Calculated properties

MoWS3Te (space group P3m1, trigonal), +3% biaxial strain in the (0001) plane
functional: DFT-LDA
E_strain: 25.66 meV atom⁻¹
average in-plane stress (σ_xx + σ_yy)/2 (tensile > 0): 7.287 GPa

hafnium niobium nitride HfNb2N3 (space group I4/mmm, tetragonal), -2% uniaxial strain along [001]
functional: PET-MAD-S 1.6 (machine-learned potential)
E_strain: 5.820 meV atom⁻¹
uniaxial stress σ (positive in tension): -8.654 GPa

zinc chromite (ZnCr2O4) (space group I41/amd, tetragonal), +0.75% biaxial strain in the (001) plane
functional: rigid-ion Morse (force field)
remark: doubtful
E_strain: 0.895 meV atom⁻¹
average in-plane stress (σ_xx + σ_yy)/2 (tensile > 0): 1.819 GPa

indium gallium aluminum oxide InGa2AlO6 (space group Cm, monoclinic), +1.5% biaxial strain in the (100) plane, other dimensions held
functional: DFT (PBE)
E_strain: 5.435 meV atom⁻¹
average in-plane stress (σ_xx + σ_yy)/2 (tensile > 0): 5.219 GPa

CuPt-ordered In0.5Ga0.5Sb, -2.25% biaxial strain in the (0001) plane
functional: DFT (PBE)
E_strain: 9.779 meV atom⁻¹
average in-plane stress (σ_xx + σ_yy)/2 (tensile > 0): -2.132 GPa

intermetallic PtNi2Al3 (space group Fmm2, orthorhombic), -2.4% uniaxial strain along [100]
functional: CHGNet 0.3.0 (machine-learned potential)
E_strain: 3.251 meV atom⁻¹
uniaxial stress σ (positive in tension): -3.248 GPa

potassium nickel selenide KNi2Se2 (space group I4/mmm, tetragonal), +2.4% biaxial strain in the (001) plane, other dimensions held
functional: PET-OMat-S (machine-learned potential)
E_strain: 5.236 meV atom⁻¹
average in-plane stress (σ_xx + σ_yy)/2 (tensile > 0): 1.644 GPa

gallium telluride (GaTe), two-dimensional crystal, +2% biaxial strain in its plane
functional: SevenNet-0+D3(BJ) (machine-learned potential)
E_strain: 5.956 meV atom⁻¹
mean normal membrane stress (tension positive): 1.267 N/m

cristobalite silica (space group P41212, tetragonal), +2% biaxial strain in the (110) plane
functional: Tersoff (force field)
E_strain: 2.677 meV atom⁻¹
average in-plane stress (σ_xx + σ_yy)/2 (tensile > 0): 1.425 GPa

ordered NiGe0.125Si0.875 (space group Cm, monoclinic), -1.6% biaxial strain in the (001) plane
functional: DFT (PBEsol)
remark: doubtful
E_strain: 5.511 meV atom⁻¹

thiospinel Ni2FeS4, -1.5% biaxial strain in the (110) plane, other dimensions held
functional: PET-MAD-S 1.6 (machine-learned potential)
E_strain: 6.469 meV atom⁻¹
average in-plane stress (σ_xx + σ_yy)/2 (tensile > 0): -4.952 GPa

spinel titanium disulfide, +1.5% biaxial strain in the (001) plane
functional: DFT (PBEsol)
E_strain: 1.568 meV atom⁻¹
average in-plane stress (σ_xx + σ_yy)/2 (tensile > 0): 1.207 GPa

ordered Cd0.25Hg0.75Te (space group P-4m2, tetragonal), +1.5% shear strain between [100] and [001]
functional: DFT (PBEsol)
E_strain: 0.373 meV atom⁻¹
shearing stress (τ): 0.261 GPa

ZnSnO3 (space group R3m), +1.2% biaxial strain in the (0001) plane
functional: PET-MAD-S 1.6+D3(BJ) (machine-learned potential)
E_strain: 2.312 meV atom⁻¹
average in-plane stress (σ_xx + σ_yy)/2 (tensile > 0): 2.780 GPa

intermetallic Ti2NbCo9 (space group Cmmm, orthorhombic), +1.2% uniaxial strain along [100]
functional: PET-MAD-S 1.6 (machine-learned potential)
E_strain: 1.568 meV atom⁻¹
uniaxial stress σ (positive in tension): 3.646 GPa

D022 titanium trialuminide (space group I4/mmm, tetragonal), +3% biaxial strain in the (001) plane, other dimensions held
functional: DFT (PBEsol)
remark: doubtful
E_strain: 22.48 meV atom⁻¹